TlCuF3 [I4/mcm], neutral Tl vacancy, 30-atom cell, from the pure elements
functional: DFT (r2SCAN)
ΔEf: 2.71 eV